monoclinic hafnium oxide in P2_1/c, interstitial Ru, spin-polarized, total moment 1 μB at charge state +3 and 2 μB at charge state +2; hybrid DFT (HSE06) (remark: a lower electronic state was found; the spin is unsure; such values missed their lab check); Franck–Condon relaxation energy in charge state +3 after a vertical transition from charge state +2: 1.42 eV; HR factor, q = +3, starting at the q = +2 geometry: 40; 1D effective phonon energy ħΩ, charge +3, +3/+2 CCD: 31 meV; Franck–Condon relaxation energy in charge state +2 after a vertical transition from charge state +3: 2.22 eV; HR factor, q = +2, starting at the q = +3 geometry: 55; 1D effective phonon energy ħΩ, charge +2, +3/+2 CCD: 37 meV
GaN (gallium nitride), defect pair of a Ga vacancy defect and a Sc-for-Ga substitution, spin-polarized, total moment 3 μB at charge state 0 and 2 μB at charge state -1; DFT (r2SCAN) (remark: the spin is unsure; such values missed their lab check); Franck–Condon relaxation energy in charge state 0 after a vertical transition from charge state -1: 0.39 eV; HR factor, q = 0, starting at the q = -1 geometry: 9.8; 1D effective phonon energy ħΩ, charge 0, 0/-1 CCD: 30 meV; Franck–Condon relaxation energy in charge state -1 after a vertical transition from charge state 0: 0.40 eV; HR factor, q = -1, starting at the q = 0 geometry: 9.4; 1D effective phonon energy ħΩ, charge -1, 0/-1 CCD: 33 meV
zinc-blende GaAs in F-43m, Ti on Ga's site, net spin 1 μB at charge 0 and 2 μB at charge -1; DFT (r2SCAN) (remark: one charge would lose its carrier to a band; such values missed their lab check); Franck–Condon relaxation energy in charge state 0 after a vertical transition from charge state -1: 0.07 eV; HR factor, q = 0, starting at the q = -1 geometry: 3.4; 1D effective phonon energy ħΩ, charge 0, 0/-1 CCD: 18 meV; Franck–Condon relaxation energy in charge state -1 after a vertical transition from charge state 0: 0.07 eV; HR factor, q = -1, starting at the q = 0 geometry: 3.4; 1D effective phonon energy ħΩ, charge -1, 0/-1 CCD: 19 meV
GaP (gallium phosphide), Ru-for-Ga substitution, spin-polarized, total moment 1 μB at charge state 0 and 2 μB at charge state -1; hybrid DFT (HSE06) (remark: the spin is unsure; such values missed their lab check); Franck–Condon relaxation energy in charge state 0 after a vertical transition from charge state -1: 0.20 eV; HR factor, q = 0, starting at the q = -1 geometry: 10; 1D effective phonon energy ħΩ, charge 0, 0/-1 CCD: 17 meV; Franck–Condon relaxation energy in charge state -1 after a vertical transition from charge state 0: 0.19 eV; HR factor, q = -1, starting at the q = 0 geometry: 10; 1D effective phonon energy ħΩ, charge -1, 0/-1 CCD: 18 meV
β-silicon nitride, Pd-for-Si substitution, spin-polarized, total moment 1 μB at charge state -3 and 0 μB at charge state -4; DFT (r2SCAN) (remark: an unsure charge correction; such values missed their lab check); Franck–Condon relaxation energy in charge state -3 after a vertical transition from charge state -4: 1.03 eV; HR factor, q = -3, starting at the q = -4 geometry: 34; 1D effective phonon energy ħΩ, charge -3, -3/-4 CCD: 26 meV; Franck–Condon relaxation energy in charge state -4 after a vertical transition from charge state -3: 0.99 eV; HR factor, q = -4, starting at the q = -3 geometry: 32; 1D effective phonon energy ħΩ, charge -4, -3/-4 CCD: 25 meV
Si (silicon), defect pair of Au at a substitutional site and Al at a substitutional site, spin-polarized, total moment 2 μB at charge state 0 and 1 μB at charge state -1; HISS (remark: the spin is unsure; such values missed their lab check); Franck–Condon relaxation energy in charge state 0 after a vertical transition from charge state -1: 0.17 eV; HR factor, q = 0, starting at the q = -1 geometry: 10; 1D effective phonon energy ħΩ, charge 0, 0/-1 CCD: 16 meV; Franck–Condon relaxation energy in charge state -1 after a vertical transition from charge state 0: 0.16 eV; HR factor, q = -1, starting at the q = 0 geometry: 10; 1D effective phonon energy ħΩ, charge -1, 0/-1 CCD: 16 meV
monoclinic zirconia in P2_1/c, S-for-O substitution, 3-fold Zr-coordinated O site, mean distance 2.09 Å, total magnetic moment 1 μB for q = +3 and 0 μB for q = +2, metastable configuration for q = +2; DFT (r2SCAN) (remark: it has rearranged away from the named sites; one charge is never the lowest (negative U); such values missed their lab check); Franck–Condon relaxation energy in charge state +3 after a vertical transition from charge state +2: 0.85 eV; HR factor, q = +3, starting at the q = +2 geometry: 21; 1D effective phonon energy ħΩ, charge +3, +3/+2 CCD: 33 meV; Franck–Condon relaxation energy in charge state +2 after a vertical transition from charge state +3: 1.00 eV; HR factor, q = +2, starting at the q = +3 geometry: 24; 1D effective phonon energy ħΩ, charge +2, +3/+2 CCD: 34 meV
4H-silicon carbide, defect pair of a C vacancy defect and an As-for-Si substitution, hexagonal-site C plus hexagonal-site Si, spin moment 1 μB at q = +2, 0 μB at q = +1; DFT (r2SCAN) (remark: such values missed their lab check); Franck–Condon relaxation energy in charge state +2 after a vertical transition from charge state +1: 0.42 eV; HR factor, q = +2, starting at the q = +1 geometry: 9.3; 1D effective phonon energy ħΩ, charge +2, +2/+1 CCD: 38 meV; Franck–Condon relaxation energy in charge state +1 after a vertical transition from charge state +2: 0.41 eV; HR factor, q = +1, starting at the q = +2 geometry: 8.8; 1D effective phonon energy ħΩ, charge +1, +2/+1 CCD: 39 meV